{"compound": "an isolated pair of neutral N and Hg atoms", "system": "lowest electronic state found, classical scattering by the repulsive part of the potential, by centre-of-mass energy", "method": "scalar-relativistic ωB97M-V", "remark": "not checked against measurements", "elastic momentum-transfer cross section Qm at 100 eV [Å²]": 2.98, "elastic momentum-transfer cross section Qm at 300 eV [Å²]": 1.79, "elastic momentum-transfer cross section Qm at 1000 eV [Å²]": 0.926, "elastic momentum-transfer cross section Qm at 3000 eV [Å²]": 0.440}
{"compound": "pair of neutral Ni and Sn atoms in vacuum", "system": "lowest electronic state found, classical scattering, repulsive part of the potential, vs. center-of-mass energy", "method": "scalar-relativistic r2SCAN", "remark": "not checked against measurements", "elastic momentum-transfer cross section Qm at 100 eV [Å²]": 4.32, "elastic momentum-transfer cross section Qm at 300 eV [Å²]": 2.77, "elastic momentum-transfer cross section Qm at 1000 eV [Å²]": 1.49, "elastic momentum-transfer cross section Qm at 3000 eV [Å²]": 0.799}
{"compound": "pair of neutral Sn and Te atoms in vacuum", "system": "lowest electronic state found, classical scattering, repulsive part of the potential, vs. center-of-mass energy", "method": "scalar-relativistic Hartree-Fock", "remark": "not checked against measurements", "elastic momentum-transfer cross section Qm at 100 eV [Å²]": 5.73, "elastic momentum-transfer cross section Qm at 300 eV [Å²]": 3.71, "elastic momentum-transfer cross section Qm at 1000 eV [Å²]": 2.12, "elastic momentum-transfer cross section Qm at 3000 eV [Å²]": 1.13}
{"compound": "pair of neutral Br and Ba atoms in vacuum", "system": "lowest electronic state found, classical scattering, repulsive part of the potential, vs. center-of-mass energy", "method": "scalar-relativistic CCSD(T)", "remark": "not checked against measurements; less sure, as one determinant describes the pair poorly", "elastic momentum-transfer cross section Qm at 100 eV [Å²]": 5.80, "elastic momentum-transfer cross section Qm at 300 eV [Å²]": 3.48}
{"compound": "pair of neutral Li and K atoms in vacuum", "system": "lowest electronic state found, classical scattering, repulsive part of the potential, vs. center-of-mass energy", "method": "scalar-relativistic MP2", "remark": "not checked against measurements", "elastic momentum-transfer cross section Qm at 100 eV [Å²]": 1.74, "elastic momentum-transfer cross section Qm at 300 eV [Å²]": 0.762, "elastic momentum-transfer cross section Qm at 1000 eV [Å²]": 0.283, "elastic momentum-transfer cross section Qm at 3000 eV [Å²]": 0.0920}
{"compound": "pair of neutral Ti and Nb atoms in vacuum", "system": "lowest electronic state found, classical scattering, repulsive part of the potential, vs. center-of-mass energy", "method": "scalar-relativistic PBE0", "remark": "not checked against measurements", "elastic momentum-transfer cross section Qm at 100 eV [Å²]": 3.73, "elastic momentum-transfer cross section Qm at 300 eV [Å²]": 2.39, "elastic momentum-transfer cross section Qm at 1000 eV [Å²]": 1.32, "elastic momentum-transfer cross section Qm at 3000 eV [Å²]": 0.656}
{"compound": "pair of neutral Y and Os atoms in vacuum", "system": "lowest electronic state found, classical scattering, repulsive part of the potential, vs. center-of-mass energy", "method": "scalar-relativistic LDA", "remark": "not checked against measurements", "elastic momentum-transfer cross section Qm at 100 eV [Å²]": 4.72, "elastic momentum-transfer cross section Qm at 300 eV [Å²]": 3.21, "elastic momentum-transfer cross section Qm at 1000 eV [Å²]": 1.90, "elastic momentum-transfer cross section Qm at 3000 eV [Å²]": 1.05}
{"compound": "pair of neutral Y and Pt atoms in vacuum", "system": "lowest electronic state found, classical scattering, repulsive part of the potential, vs. center-of-mass energy", "method": "scalar-relativistic ωB97M-V", "remark": "not checked against measurements", "elastic momentum-transfer cross section Qm at 100 eV [Å²]": 4.94, "elastic momentum-transfer cross section Qm at 300 eV [Å²]": 3.32, "elastic momentum-transfer cross section Qm at 1000 eV [Å²]": 1.95, "elastic momentum-transfer cross section Qm at 3000 eV [Å²]": 1.08}
{"compound": "pair of neutral F and V atoms in vacuum", "system": "lowest electronic state found, classical scattering, repulsive part of the potential, vs. center-of-mass energy", "method": "scalar-relativistic r2SCAN", "remark": "not checked against measurements", "elastic momentum-transfer cross section Qm at 100 eV [Å²]": 2.16, "elastic momentum-transfer cross section Qm at 300 eV [Å²]": 1.24, "elastic momentum-transfer cross section Qm at 1000 eV [Å²]": 0.617, "elastic momentum-transfer cross section Qm at 3000 eV [Å²]": 0.260}
{"compound": "pair of neutral Rb and Sn atoms in vacuum", "system": "lowest electronic state found, classical scattering, repulsive part of the potential, vs. center-of-mass energy", "method": "scalar-relativistic Hartree-Fock", "remark": "not checked against measurements", "elastic momentum-transfer cross section Qm at 100 eV [Å²]": 5.47, "elastic momentum-transfer cross section Qm at 300 eV [Å²]": 3.30, "elastic momentum-transfer cross section Qm at 1000 eV [Å²]": 1.82, "elastic momentum-transfer cross section Qm at 3000 eV [Å²]": 0.952}
{"compound": "pair of neutral He and B atoms in vacuum", "system": "lowest electronic state found, classical scattering, repulsive part of the potential, vs. center-of-mass energy", "method": "scalar-relativistic PBE0", "remark": "not checked against measurements", "elastic momentum-transfer cross section Qm at 100 eV [Å²]": 0.569, "elastic momentum-transfer cross section Qm at 300 eV [Å²]": 0.222, "elastic momentum-transfer cross section Qm at 1000 eV [Å²]": 0.0548}
{"compound": "pair of neutral Be and Mo atoms in vacuum", "system": "lowest electronic state found, classical scattering, repulsive part of the potential, vs. center-of-mass energy", "method": "scalar-relativistic r2SCAN", "remark": "not checked against measurements", "elastic momentum-transfer cross section Qm at 100 eV [Å²]": 2.21, "elastic momentum-transfer cross section Qm at 300 eV [Å²]": 1.20, "elastic momentum-transfer cross section Qm at 1000 eV [Å²]": 0.532, "elastic momentum-transfer cross section Qm at 3000 eV [Å²]": 0.216}
{"compound": "pair of neutral S and As atoms in vacuum", "system": "lowest electronic state found, classical scattering, repulsive part of the potential, vs. center-of-mass energy", "method": "scalar-relativistic LDA", "remark": "not checked against measurements", "elastic momentum-transfer cross section Qm at 100 eV [Å²]": 3.48, "elastic momentum-transfer cross section Qm at 300 eV [Å²]": 2.02, "elastic momentum-transfer cross section Qm at 1000 eV [Å²]": 1.02, "elastic momentum-transfer cross section Qm at 3000 eV [Å²]": 0.486}
{"compound": "system of two uncharged He atoms in free space", "system": "lowest electronic state found, classical scattering, repulsive part of the potential, vs. center-of-mass energy", "method": "scalar-relativistic CCSD(T)", "remark": "the same calculation in r2SCAN missed its lab check on noble gases' repulsion below 80 eV; less sure, as one determinant describes the pair poorly", "elastic momentum-transfer cross section Qm at 100 eV [Å²]": 0.310, "elastic momentum-transfer cross section Qm at 300 eV [Å²]": 0.0827}
{"compound": "pair of neutral Ga and Pt atoms in vacuum", "system": "lowest electronic state found, classical scattering, repulsive part of the potential, vs. center-of-mass energy", "method": "scalar-relativistic MP2", "remark": "not checked against measurements", "elastic momentum-transfer cross section Qm at 100 eV [Å²]": 4.58}
{"compound": "an isolated pair of neutral Si and Pb atoms", "system": "lowest electronic state found, classical scattering by the repulsive part of the potential, by centre-of-mass energy", "method": "scalar-relativistic MP2", "remark": "not checked against measurements; less sure, as one determinant describes the pair poorly", "elastic momentum-transfer cross section Qm at 1000 eV [Å²]": 1.40}